First-principles data

a mean-field microkinetic model on optB88-vdW//rev-vdW-DF2 (worse than guessing on published processes) predicts that thermal ALD of RuAl on Al-terminated RuAl(100) from RuF5, then Al(CH3)3 (doses: 10 Pa for 2 s then 100 Pa for 10 s, with 5 s purges) (remark: this model missed its lab check; saturation is unsure, as dense layers rebuild the surface; no growth of RuAl, with solid AlF3 favoured; that may be false, as this functional puts deposition too far uphill) has a net per-cycle Al growth at 100 °C of 0.00 atoms/nm² and a net per-cycle Ru growth at 100 °C of 0.00 atoms/nm².

a mean-field microkinetic model on RPBE//rev-vdW-DF2 (worse than guessing on published processes) predicts that thermally driven ALD of NiAl by alternating exposure of the mixed aluminum/nickel-terminated NiAl(110) surface to Ni(CO)4 and then Al(CH3CH(CH2)CH3)3 (doses: 10 Pa for 2 s then 100 Pa for 10 s, with 5 s purges) (remark: this model missed its lab check; growth from the precursor alone may be false; the model has no sink for the precursor's carbon, so any that stays limits growth; no growth of NiAl; that may be false, as this functional puts deposition too far uphill) has a net per-cycle Al growth at 400 °C of 0.00 atoms/nm² and a net per-cycle Ni growth at 400 °C of 0.00 atoms/nm².